According to PBEsol (partly with r2SCAN force constants) + T-matrix and Boltzmann transport, La on B's site in BN (F-43m) (neutral, 1e20 defects/cm³) (remark: the same calculation in r2SCAN missed its lab check; from a small supercell, whose images affect the defect strongly) has a LTC at 300 K with a 20 nm boundary MFP of 53.8 W m⁻¹ K⁻¹, a LTC at 300 K with a 100 nm boundary MFP of 122 W m⁻¹ K⁻¹ and a LTC at 300 K with a 1000 nm boundary MFP of 191 W m⁻¹ K⁻¹.

According to PBEsol (partly with r2SCAN force constants) + T-matrix and Boltzmann transport, the point defect Mg$_\text{In}$ in zinc-blende indium monophosphide (F$\bar{4}$3m) (defect charge -1, carrier-phonon scattering not included) (remark: the same calculation in r2SCAN missed its lab check on dopants that give free carriers; the defect's scattering is probably a little low; the change in the bonds probably reaches beyond the atoms calculated) has a phonon thermal conductivity at 300 K and a defect density of 1 × 10¹⁷ cm⁻³ of 51.0 W m⁻¹ K⁻¹, a lattice thermal conductivity at 300 K for a defect concentration of 1 × 10¹⁸ cm⁻³ of 50.3 W m⁻¹ K⁻¹, a lattice heat conductivity for 1 × 10¹⁹ defects per cubic centimeter at 300 K of 44.7 W m⁻¹ K⁻¹, a lattice thermal conductivity at 300 K for a defect concentration of 1 × 10²⁰ cm⁻³ of 26.7 W m⁻¹ K⁻¹ and a lattice thermal conductivity (LTC) with 1 × 10^21 defects/cm^3 at T = 300 K of 11.1 W m⁻¹ K⁻¹.

At the PBEsol (partly with r2SCAN force constants) + T-matrix and Boltzmann transport level, interstitial Zn in β-Si3N4 (P63/m) (charge +2, no free-carrier scattering, 1e20 defects/cm³, averaged over directions) (remark: the same calculation in r2SCAN missed its lab check on dopants that give free carriers; the defect's scattering is probably a little low; this method makes the pure crystal's conductivity far too high; rough, as an atom is too loosely held to be harmonic) shows a LTC at 300 K with a 20 nm boundary MFP of 20.1 W m⁻¹ K⁻¹, a LTC at 300 K with a 100 nm boundary MFP of 43.8 W m⁻¹ K⁻¹ and a LTC at 300 K with a 1000 nm boundary MFP of 76.5 W m⁻¹ K⁻¹.

At the PBEsol (partly with r2SCAN force constants) + T-matrix and Boltzmann transport level, Zn on C's site in C (Fd-3m) (charge -2, no free-carrier scattering, 1e20 defects/cm³) (remark: the same calculation in r2SCAN missed its lab check on dopants that give free carriers; from a small supercell, whose images affect the defect strongly) shows a lattice thermal conductivity at 300 K with defect scattering from the mass difference only of 636 W m⁻¹ K⁻¹ and a phonon thermal conductivity at 300 K with defect-induced force-constant changes but no mass difference of 985 W m⁻¹ K⁻¹.

According to PBEsol (partly with r2SCAN force constants) + T-matrix and Boltzmann transport, the point defect Se$_\text{C}$ in 4H-carborundum (polytype 4H, site C_h, q = +2, N$_{def}$ = 1E20 cm^-3, carrier scattering excluded) (remark: the same calculation in r2SCAN missed its lab check on dopants that give free carriers; the defect's scattering is probably a little low) has an in-plane (⊥ c) lattice thermal conductivity at 300 K of 172 W m⁻¹ K⁻¹ and a lattice contribution to the thermal conductivity in the c direction at 300 K of 154 W m⁻¹ K⁻¹.

At the r2SCAN + T-matrix and Boltzmann transport level, the O vacancy in bixbyite diindium trioxide (defect charge +2, carrier-phonon scattering not included) (remark: this method missed its lab check on dopants that give free carriers; the defect's scattering is probably a little low; the change in the bonds probably reaches beyond the atoms calculated; a lower structure may have been missed; this charge state may not be the stable one) shows a phonon thermal conductivity at 300 K and a defect density of 1 × 10¹⁷ cm⁻³ of 13.4 W m⁻¹ K⁻¹, a lattice thermal conductivity at 300 K for a defect concentration of 1 × 10¹⁸ cm⁻³ of 13.4 W m⁻¹ K⁻¹, a lattice heat conductivity for 1 × 10¹⁹ defects per cubic centimeter at 300 K of 13.2 W m⁻¹ K⁻¹, a lattice thermal conductivity at 300 K for a defect concentration of 1 × 10²⁰ cm⁻³ of 11.6 W m⁻¹ K⁻¹ and a lattice thermal conductivity (LTC) with 1 × 10^21 defects/cm^3 at T = 300 K of 7.19 W m⁻¹ K⁻¹.

According to HSE06 (partly with r2SCAN force constants) + T-matrix and Boltzmann transport, the point defect Cu$_\text{i}$ in alpha-germanium (defect charge +1, carrier-phonon scattering not included) (remark: the same calculation in r2SCAN missed its lab check on dopants that give free carriers; rough, as an atom is too loosely held to be harmonic; rough, as it relaxed to another structure than r2SCAN's; that move may be an artifact of one k-point) has a phonon thermal conductivity at 300 K and a defect density of 1 × 10¹⁷ cm⁻³ of 66.3 W m⁻¹ K⁻¹, a lattice thermal conductivity at 300 K for a defect concentration of 1 × 10¹⁸ cm⁻³ of 64.9 W m⁻¹ K⁻¹, a lattice heat conductivity for 1 × 10¹⁹ defects per cubic centimeter at 300 K of 57.2 W m⁻¹ K⁻¹, a lattice thermal conductivity at 300 K for a defect concentration of 1 × 10²⁰ cm⁻³ of 38.2 W m⁻¹ K⁻¹ and a lattice thermal conductivity (LTC) with 1 × 10^21 defects/cm^3 at T = 300 K of 17.6 W m⁻¹ K⁻¹.

At the HSE06 (partly with r2SCAN force constants) + T-matrix and Boltzmann transport level, the point defect Sr$_\text{Ga}$ in wurtzite gallium mononitride (direction-averaged, q = -1, n$_{def}$ = 1e20 cm⁻³, carrier-phonon scattering not included) (remark: the same calculation in r2SCAN missed its lab check on dopants that give free carriers; the defect's scattering is probably a little low; from a small supercell, whose images affect the defect strongly) shows a LTC at 300 K with a 20 nm boundary MFP of 16.4 W m⁻¹ K⁻¹, a LTC at 300 K with a 100 nm boundary MFP of 35.0 W m⁻¹ K⁻¹ and a LTC at 300 K with a 1000 nm boundary MFP of 59.4 W m⁻¹ K⁻¹.

At the PBEsol (partly with r2SCAN force constants) + T-matrix and Boltzmann transport level, the point defect Al$_\text{Ge}$ in rutile germanium(IV) oxide (charge state -1, free-carrier scattering neglected, directionally averaged) (remark: the same calculation in r2SCAN missed its lab check on dopants that give free carriers; the defect's scattering is probably a little low) shows a phonon thermal conductivity at 300 K and a defect density of 1 × 10¹⁷ cm⁻³ of 44.9 W m⁻¹ K⁻¹, a lattice thermal conductivity at 300 K for a defect concentration of 1 × 10¹⁸ cm⁻³ of 44.9 W m⁻¹ K⁻¹, a lattice heat conductivity for 1 × 10¹⁹ defects per cubic centimeter at 300 K of 44.6 W m⁻¹ K⁻¹, a lattice thermal conductivity at 300 K for a defect concentration of 1 × 10²⁰ cm⁻³ of 41.6 W m⁻¹ K⁻¹ and a lattice thermal conductivity (LTC) with 1 × 10^21 defects/cm^3 at T = 300 K of 29.6 W m⁻¹ K⁻¹.

According to r2SCAN + T-matrix and Boltzmann transport, the point defect Sb$_\text{Sn}$ in rutile tin(IV) oxide (P4$_{2}$/mnm) (direction-averaged, q = +1, n$_{def}$ = 1e20 cm⁻³, carrier-phonon scattering not included) (remark: this method missed its lab check on dopants that give free carriers; the defect's scattering is probably a little low) has a phonon thermal conductivity at 300 K with defect-induced force-constant changes but no mass difference of 45.2 W m⁻¹ K⁻¹.

According to HSE06 (partly with r2SCAN force constants) + T-matrix and Boltzmann transport, the point defect Se$_\text{N}$ in wurtzite aluminium nitride (P6$_{3}$mc) (direction-averaged, q = -1, n$_{def}$ = 1e20 cm⁻³, carrier-phonon scattering not included) (remark: the same calculation in r2SCAN missed its lab check on dopants that give free carriers) has a lattice thermal conductivity at 300 K with defect scattering from the mass difference only of 160 W m⁻¹ K⁻¹.

According to r2SCAN + T-matrix and Boltzmann transport, the point defect Sb$_\text{Al}$ in zinc-blende aluminum monophosphide (F$\bar{4}$3m) (charge-neutral) (remark: this method missed its lab check) has a phonon thermal conductivity at 300 K and a defect density of 1 × 10¹⁷ cm⁻³ of 105 W m⁻¹ K⁻¹, a lattice thermal conductivity at 300 K for a defect concentration of 1 × 10¹⁸ cm⁻³ of 97.8 W m⁻¹ K⁻¹, a lattice heat conductivity for 1 × 10¹⁹ defects per cubic centimeter at 300 K of 72.1 W m⁻¹ K⁻¹, a lattice thermal conductivity at 300 K for a defect concentration of 1 × 10²⁰ cm⁻³ of 29.6 W m⁻¹ K⁻¹ and a lattice thermal conductivity (LTC) with 1 × 10^21 defects/cm^3 at T = 300 K of 7.51 W m⁻¹ K⁻¹.